TiRu2Ga (P4/mmm)
functional: PBEsol
bulk modulus: 234 GPa